Mo₂GaC MAX phase by r2SCAN -> formation energy -0.15 eV per atom
Pb3Cd2Se5 (R-3m) by MACE-MPA-0 (machine-learned potential) -> compression modulus 49 GPa
cubic MnNi₁₅ intermetallic (Pm3̄m, cubic) by r2SCAN -> density of states within about 0.4 eV of the Fermi energy 1.375 states/eV per atom, near-EF spin polarization -69.39 %, largest single-site spin moment (m_max) 3.681 μB
monoclinic Ir₂NiAg₃ intermetallic (C2/m, monoclinic) by r2SCAN -> formation energy 0.36 eV per atom
orthorhombic ScHf₂As (scandium hafnium arsenide) (Cmcm, orthorhombic) by PBEsol -> volume 19.9 A^3/atom
monoclinic CoCu₇ intermetallic (P2/m, monoclinic) by PBEsol -> mass density 9.329 g/cm^3, mean nearest-neighbour (NN) spacing 2.488 angstrom, a-axis lattice constant 4.375 angstrom, unit-cell parameter b 2.488 angstrom, unit-cell edge length c 8.364 angstrom, β (conventional cell) 99.92 °
tetragonal TaVGe (tantalum vanadium germanide) (I4/mmm, tetragonal) by r2SCAN -> density of states within about 0.2 eV of the Fermi energy 0.573 states/eV per atom
tetragonal SrHgIn₃ intermetallic (I4mm, tetragonal), constrained to the SrCuIn₃ lattice by PBEsol -> density of states within about 0.2 eV of the Fermi energy 0.257 states/eV per atom
tetragonal InAl₄NSb₄ (I4̄, tetragonal), at a pressure of 1 GPa by r2SCAN -> compression modulus 73 GPa
triclinic MnC₁₈N₅H₁₆O₄ (P1̄, triclinic), +4.5% [001] uniaxial strain, lateral dimensions fixed by LDA+U -> largest single-site spin moment (m_max) 3.720 μB
palmierite-type Sr₃V₂O₈, +0.75% [11̄00] uniaxial strain by HSE06 -> calculated Eg 5.24 eV; vs expt.: unstrained Sr3V2O8 (rhombohedral, R-3m): optical gap 3.85 eV (fundamental absorption boundary, optical absorption)
rhombohedral LuSiO (R3̄m, rhombohedral), +1.12% shear, axes [112̄0] and [11̄00] by HSE06 (remark: doubtful) -> average electron effective mass 0.26 m₀
W2Co2NiRh (C2), +1.6% biaxial strain in the (001) plane by HSE06 -> volume 12.8 A^3/atom
Fe6GaGe (P-6m2), -2% biaxial strain in the (0001) plane by PBEsol -> reflectance R at λ = 589 nm 61.45 %, refractive index at 589 nm 3.033, extinction coefficient at 589 nm 3.900, refractive index at 193 nm 1.893, extinction coefficient at 193 nm 2.173
orthorhombic Hf₃Ta₃Si₄ (hafnium tantalum silicide) (Amm2, orthorhombic), +1% [100] uniaxial strain by PBEsol -> density of states within about 0.2 eV of the Fermi energy 0.306 states/eV per atom, strain energy 0.902 meV per atom, σ (uniaxial, tension positive) 1.939 GPa
trigonal Zn₆STe₅ (P3m1, trigonal), +3% (101̄0) biaxial strain by HSE06 -> calculated smallest direct gap 1.185 eV, strain energy 14.01 meV per atom, average in-plane normal stress (+ tensile, − compressive) 2.668 GPa
monoclinic C₈H₁₈As₂O₄ (C2/m, monoclinic), at a pressure of 2 GPa by HSE06+D3 -> calculated smallest direct gap 5.508 eV, directional harmonic mean hole mass ⟨1/mh*⟩⁻¹ 4.077 m₀
tetragonal V₂B (vanadium boride) (I4/mcm, tetragonal), at a pressure of 10 GPa by PET-OMAD-S (machine-learned potential) -> volume 9.8 A^3/atom
Ba2ScTaO6 (P4/mmm) by PBEsol -> formation energy -3.27 eV per atom
monoclinic Mn₃SO₈ (P2, monoclinic) by HSE06 (remark: not the ground state) -> largest single-site spin moment (m_max) 3.772 μB
orthorhombic Sr₃PbH₂ (strontium lead hydride) (Cmcm, orthorhombic) by PBEsol -> formation energy -0.59 eV per atom
orthorhombic CoAuIn intermetallic (Imma, orthorhombic) by PBEsol (remark: doubtful) -> density of states within about 0.2 eV of the Fermi energy 0.915 states/eV per atom
monoclinic ordered Cs₂Sr₀.₅Ca₀.₅MgBi₂ (C2, monoclinic) by r2SCAN -> energy relative to the I4̄2m ordering 0.080 meV per atom
tetragonal ordered LaPd₂Ga₀.₅Al₁.₅ (P4̄m2, tetragonal), -1.2% [001] uniaxial strain by MS-PBEl -> calculated Eg 0.00 eV
triclinic Al₄BiAs₂ (aluminum bismuth arsenide) (P1, triclinic) by PBEsol -> density of states within about 0.4 eV of the Fermi energy 0.246 states/eV per atom
TaWCo4 (P-3m1) by r2SCAN -> density of states within about 0.4 eV of the Fermi energy 1.392 states/eV per atom, Hill-averaged shear modulus GH 131.2 GPa, elastic modulus C11 510.7 GPa, elastic modulus C12 195.9 GPa, elastic modulus C13 179.1 GPa, elastic modulus C33 499.8 GPa
trigonal ordered Mg₀.₅Hg₀.₅S (P3m1, trigonal), at a pressure of 2 GPa by HSE06@PBE -> calculated smallest direct gap 1.806 eV
Cu3Au-type Pd₃Sn, -3% (001) biaxial strain by LAK -> strain energy 18.09 meV per atom, average in-plane normal stress (+ tensile, − compressive) -5.997 GPa
tetragonal NaBiS₂ (sodium bismuth sulfide) (I4₁/amd, tetragonal), -0.5% [110] uniaxial strain by MACE-MPA-0 (machine-learned potential) -> strain energy 0.131 meV per atom, σ (uniaxial, tension positive) -0.349 GPa
Rb2AgRuF6 (Fm-3m) by HSE06 -> magnetization M 0.10 Bohr magnetons per atom
monoclinic TaNb₂Ni₂Al₇ intermetallic (Cm, monoclinic) by PBEsol -> density of states within about 0.4 eV of the Fermi energy 0.611 states/eV per atom
tetragonal MgB₂GeN₄ (I4̄2m, tetragonal) by RPA@r2SCAN -> formation energy -0.55 eV per atom